We ran ωB97X-D3(BJ) on the gas-phase oxidative addition NbHCp2 + SiH2Cl2 → NbH2(SiHCl2)Cp2 and found that its Hirshfeld stockholder charge of the first reactant's niobium atom is 0.39 e, its Si–H interatomic distance for the bond undergoing reaction in the second reactant is 1.47 Å, its Si–H Mayer bond order in the second reactant (reacting bond) is 0.94 and its net atomic charge of Si in the second reactant from Hirshfeld analysis is 0.35 e.